Crystal & Case & Theory & Remark & Binding energy (positive if bound) relative to interstitial F 4.7 Å into the amorphous Si4O5N2 (Fermi level at the VBM of Si) [eV] & Binding energy (positive if bound) relative to interstitial F 4.7 Å into the amorphous Si4O5N2 (Fermi level at mid-gap of Si) [eV] & Binding energy (positive if bound) relative to interstitial F 4.7 Å into the amorphous Si4O5N2 (Fermi level at the CBM of Si) [eV] \\
\hline
O-vacancy center plus extra F in the near-interface region of the Si$_{4}$O$_{5}$N$_{2}$/Si(001) structure & at a depth of 0.6 Å in amorphous Si$_{4}$O$_{5}$N$_{2}$ from interface 1 & r2SCAN & one site in one model; not checked against measurements & 2.55 & 2.05 & 2.05 \\